DFT results

The reaction O-H* + Mn(iPr-amd)2 → O-Mn(iPr-amd)* + HiPr-amd (Mn(iPr-amd)2 = bis(N,N'-diisopropylacetamidinato)manganese) on amorphous SiO2 with 4.1 OH/nm² (10 Pa gas pressure, 1.45 nm² cell) was studied in transition-state theory on HSE06-D3(BJ)//r²SCAN+rVV10 (remark: not checked against measurements; an upper limit; one patch of a glass that a learned potential made; the slab has a lower form), where its Arrhenius-form activation energy for release of the gaseous product from the surface at 250 °C equals 1.77 eV and its lg(k_des/s⁻¹) for gaseous product desorption, T = 250 °C equals 2.8.
Within transition-state theory on ωB97M-V//r²SCAN+rVV10, the reaction C2H5O* + H2O → EtOH + OH* at a full inhibitor layer of ethanol (bound by EtOH + OH* → C2H5O* + H2O; 4.5 per nm²) on hydroxylated monoclinic ZrO2(-111), with 4.5 bridging OH per nm² (1.33 nm² cell, gas at 10 Pa) (remark: r2SCAN+rVV10 missed its lab check on layers' densities and losses; other bonds change too) is found to have an Arrhenius-form activation energy for release of the gaseous product from the surface at 250 °C of 0.58 eV and a lg(k_des/s⁻¹) for gaseous product desorption, T = 250 °C of 12.3.
Within transition-state theory on rev-vdW-DF2//r²SCAN+rVV10, the reaction C4H9S* + H2O → BuSH + OH* at a full inhibitor layer of butanethiol (bound by BuSH → C4H9S* + H*; 5.1 per nm²) on bare C54-TiSi2(001) slab (10 Pa gas pressure, 1.57 nm² cell) (remark: r2SCAN+rVV10 missed its lab check on layers' densities and losses; the slab has a lower form) is found to have an Arrhenius-form activation energy for release of the gaseous product from the surface at 250 °C of 0.69 eV and a lg(k_des/s⁻¹) for gaseous product desorption, T = 250 °C of 12.0.
Within transition-state theory on optB88-vdW//r²SCAN+rVV10, the reaction O-H* + HfCl4 → O-HfCl3* + HCl on OH/H-terminated Si0.5Ge0.5(100) (Si-OH and Ge-H on every dimer, alternating from side to side along the row) (10 Pa gas pressure, 1.22 nm² cell) (remark: not checked against measurements; one random arrangement of the alloy) is found to have an Arrhenius-form activation energy for release of the gaseous product from the surface at 250 °C of 0.41 eV and a lg(k_des/s⁻¹) for gaseous product desorption, T = 250 °C of 11.7.
The reaction C2H3O2* → CH3* + CO2 at a full inhibitor layer of acetic acid (bound by AcOH + OH* → C2H3O2* + H2O; 3.8 per nm²) on non-crystalline RuO2 skin on Ru(0001) carrying 3.8 OH groups per nm² (native oxide of ruthenium, modelled) (1.57 nm² supercell) was studied in transition-state theory on r²SCAN+rVV10 (remark: this method missed its lab check on layers' densities and losses; one patch of a glass that a learned potential made), where its Arrhenius-form activation energy for release of the gaseous product from the surface at 250 °C equals 0.62 eV, its log10 of the frequency factor for desorption of the gaseous product in s⁻¹ at 250 °C equals 15.3 and its lg(k_des/s⁻¹) for gaseous product desorption, T = 250 °C equals 9.3.
The reaction N-H* + Y(MeCp)3 → N-Y(MeCp)2* + MeCpH (Y(MeCp)3 = tris(methylcyclopentadienyl)yttrium) on a-Si3N4 slab terminated by NH2 (4.3 nm⁻²) and NH (4.3 nm⁻²) (10 Pa gas pressure, 1.16 nm² cell) was studied in transition-state theory on optB88-vdW//r²SCAN+rVV10 (remark: not checked against measurements; its edge-sharing tetrahedra may be unusually reactive; one patch of a glass that a learned potential made; the reference surface relaxed to a lower form; the slab has a lower form), where its Arrhenius-form activation energy for release of the gaseous product from the surface at 250 °C equals 0.87 eV and its lg(k_des/s⁻¹) for gaseous product desorption, T = 250 °C equals 8.8.
Within transition-state theory on ωB97M-V//r²SCAN+rVV10, the reaction N-H* + MoO2Cl2 → N-MoO2Cl* + HCl at a full inhibitor layer of aniline (bound by aniline + NH2* → C6H6N* + NH3; 3.8 per nm²), less one molecule per cell, on aminated monoclinic HfO2(001), with 3.8 bridging NH2 and 3.8 bridging OH per nm² (1.06 nm² cell, gas at 10 Pa) (remark: not checked against measurements; the slab has a lower form; with estimated vibrations) is found to have an Arrhenius-form activation energy for release of the gaseous product from the surface at 400 °C of 0.56 eV and a lg(k_des/s⁻¹) for gaseous product desorption, T = 400 °C of 11.3.
Within transition-state theory on r²SCAN+rVV10, the reaction [C3H4F3S]* + MoCl5 → Cl* + [C3H4F3S]MoCl4 at a full inhibitor layer of CF3C2H4SH (bound by CF3C2H4SH → C3H4SF3* + ½ H2; 5.6 per nm²), less one molecule per cell, on TiN(100) (clean surface) (10 Pa gas pressure, 1.78 nm² cell) (remark: not checked against measurements; in the adsorbed product the ligand only bridges to the surface; other bonds change too; with estimated vibrations) is found to have an Arrhenius-form activation energy for release of the gaseous product from the surface at 400 °C of 1.55 eV, a log10 of the frequency factor for desorption of the gaseous product in s⁻¹ at 400 °C of 21.3 and a lg(k_des/s⁻¹) for gaseous product desorption, T = 400 °C of 9.7.
Within transition-state theory on HSE06-D3(BJ)//r²SCAN+rVV10, the reaction [C4H9S]* + HfCl4 → Cl* + [C4H9S]HfCl3 at a full inhibitor layer of butanethiol (bound by BuSH + NH2* → C4H9S* + NH3; 3.4 per nm²) on Si(100)-(2×1), with one NH2 and one H on each dimer, and every NH2 on the same side of the row (1.18 nm² cell, gas at 10 Pa) (remark: not checked against measurements; the separated products may be too high; with estimated vibrations) is found to have an Arrhenius-form activation energy for release of the gaseous product from the surface at 250 °C of 1.07 eV and a lg(k_des/s⁻¹) for gaseous product desorption, T = 250 °C of 9.1.
Within transition-state theory on rev-vdW-DF2//r²SCAN+rVV10, the reaction O-H* + Mo(MeCp)(CO)2(NO) → O-Mo(CO)2(NO)* + MeCpH (Mo(MeCp)(CO)2(NO) = dicarbonyl(methylcyclopentadienyl)(nitrosyl)molybdenum) on amorphous WO3 with 4.1 OH per nm² (a model of tungsten's native oxide) (1.46 nm² cell, gas at 10 Pa) (remark: not checked against measurements; one patch of a glass that a learned potential made) is found to have an Arrhenius-form activation energy for release of the gaseous product from the surface at 250 °C of 0.57 eV and a lg(k_des/s⁻¹) for gaseous product desorption, T = 250 °C of 12.5.
Within transition-state theory on optB88-vdW//r²SCAN+rVV10, the reaction C6H9* + H2 → BuCCH + H* at a full inhibitor layer of 1-hexyne (bound by BuCCH → C6H9* + ½ H2; 5.4 per nm²) on clean (110) surface of tungsten (10 Pa gas pressure, 1.48 nm² cell) (remark: r2SCAN+rVV10 missed its lab check on layers' densities and losses) is found to have an Arrhenius-form activation energy for release of the gaseous product from the surface at 250 °C of 3.83 eV and a lg(k_des/s⁻¹) for gaseous product desorption, T = 250 °C of -16.4.
The reaction Ge-H* + MoF6 → Ge-F* + MoHF5 on Ge(100)-2×1:H, with a single H on every dimer atom (10 Pa gas pressure, 1.28 nm² cell) was studied in transition-state theory on HSE06-D3(BJ)//r²SCAN+rVV10 (remark: not checked against measurements), where its Arrhenius-form activation energy for release of the gaseous product from the surface at 250 °C equals 0.66 eV and its lg(k_des/s⁻¹) for gaseous product desorption, T = 250 °C equals 11.1.
The reaction O-H* + RuCp2 → O-Ru(C5H5)* + CpH (RuCp2 = bis(cyclopentadienyl)ruthenium) on 4H-SiC(0001), with one OH on each top Si atom (0.98 nm² cell, gas at 10 Pa) was studied in transition-state theory on r²SCAN+rVV10 (remark: not checked against measurements; on the hexagonally stacked one of this polytype's two terraces), where its Arrhenius-form activation energy for release of the gaseous product from the surface at 250 °C equals 0.27 eV, its log10 of the frequency factor for desorption of the gaseous product in s⁻¹ at 250 °C equals 15.5 and its lg(k_des/s⁻¹) for gaseous product desorption, T = 250 °C equals 12.9.
Within transition-state theory on optB88-vdW//r²SCAN+rVV10, the reaction RuEt(CO)2* + H2 → RuH(CO)2* + C2H6 on Cu2O(100) with 5.6 bridging OH per nm² (a model of copper's native oxide), carrying the product of O-H* + RuCpEt(CO)2 → O-RuEt(CO)2* + CpH (1.43 nm² cell, gas at 10 Pa) (remark: not checked against measurements; its electronic state is in doubt; the path was followed in a higher electronic state; the precursor's own reaction is doubtful) is found to have an Arrhenius-form activation energy for release of the gaseous product from the surface at 250 °C of 0.27 eV and a lg(k_des/s⁻¹) for gaseous product desorption, T = 250 °C of 11.6.
Within transition-state theory on rev-vdW-DF2//r²SCAN+rVV10, the reaction [C6H5N]H* + Hf(NEtMe)4 → [C6H5N]Hf(NEtMe)3* + HNEtMe (Hf(NEtMe)4 = tetrakis(ethylmethylamido)hafnium) at a full inhibitor layer of aniline (bound by aniline → C6H6N* + ½ H2; 1.9 per nm²) on bare Ru(0001) (1.57 nm² cell, gas at 10 Pa) (remark: not checked against measurements; with estimated vibrations) is found to have an Arrhenius-form activation energy for release of the gaseous product from the surface at 250 °C of 0.76 eV and a lg(k_des/s⁻¹) for gaseous product desorption, T = 250 °C of 13.0.
Within transition-state theory on rev-vdW-DF2//r²SCAN+rVV10, the reaction Ru(EtCp)* + H2 → RuH* + EtCpH on a-Ta2O5/O-Ru(EtCp)* with 4.7 OH nm⁻², formed via O-H* + Ru(EtCp)(NC4H4) → O-Ru(EtCp)* + pyrrole (10 Pa gas pressure, 1.27 nm² cell) (remark: not checked against measurements; one patch of a glass that a learned potential made; the slab has a lower form) is found to have an Arrhenius-form activation energy for release of the gaseous product from the surface at 250 °C of 1.92 eV and a lg(k_des/s⁻¹) for gaseous product desorption, T = 250 °C of 0.3.
Within transition-state theory on rev-vdW-DF2//r²SCAN+rVV10, the reaction CHO2* + H2 → HCOOH + H* at a full inhibitor layer of HCOOH (bound by HCOOH → CHO2* + ½ H2; 7.2 per nm²) on clean (110) surface of molybdenum (10 Pa gas pressure, 1.54 nm² cell) (remark: r2SCAN+rVV10 missed its lab check on layers' densities and losses) is found to have an Arrhenius-form activation energy for release of the gaseous product from the surface at 250 °C of 0.98 eV and a lg(k_des/s⁻¹) for gaseous product desorption, T = 250 °C of 7.6.
Within transition-state theory on HSE06-D3(BJ)//r²SCAN+rVV10, the reaction [C4H9O3P]H* + Ru(EtCp)2 → [C4H9O3P]Ru(EtCp)* + EtCpH (Ru(EtCp)2 = bis(ethylcyclopentadienyl)ruthenium) at a full inhibitor layer of butylphosphonic acid (bound by BuPO3H2 + OH* → PC4H10O3* + H2O; 3.4 per nm²), less one molecule per cell, on amorphous MoO3 surface bearing 4.1 OH groups per square nanometer, a model of the native oxide on Mo metal (10 Pa gas pressure, 1.46 nm² cell) (remark: not checked against measurements; its electronic state is in doubt; may be too low, as electrons probably enter the slab's coarsely sampled conduction band; one patch of a glass that a learned potential made; the reference layer relaxed to a lower form; with estimated vibrations) is found to have an Arrhenius-form activation energy for release of the gaseous product from the surface at 250 °C of 1.53 eV and a lg(k_des/s⁻¹) for gaseous product desorption, T = 250 °C of 3.9.
Within transition-state theory on r²SCAN+rVV10, the reaction Mo(CO)3(cht·H)* + H2 → Mo(CO)2(cht·H)(H2)* + CO on amorphous TiO2 with 4.1 OH per nm², carrying the product of O-H* + Mo(cht)(CO)3 → O-Mo(CO)3(cht·H)* (1.46 nm² cell, gas at 10 Pa) (remark: not checked against measurements; one patch of a glass that a learned potential made) is found to have an Arrhenius-form activation energy for release of the gaseous product from the surface at 250 °C of 0.31 eV, a log10 of the frequency factor for desorption of the gaseous product in s⁻¹ at 250 °C of 15.4 and a lg(k_des/s⁻¹) for gaseous product desorption, T = 250 °C of 12.5.
Within transition-state theory on rev-vdW-DF2//r²SCAN+rVV10, the reaction C8H17S* + H2O → OctSH + OH* at a full inhibitor layer of 1-octanethiol (bound by OctSH → C8H17S* + ½ H2; 6.1 per nm²) on bare Cu(111) (1.48 nm² cell, gas at 10 Pa) (remark: r2SCAN+rVV10 missed its lab check on layers' densities and losses) is found to have an Arrhenius-form activation energy for release of the gaseous product from the surface at 250 °C of 1.26 eV and a lg(k_des/s⁻¹) for gaseous product desorption, T = 250 °C of 9.1.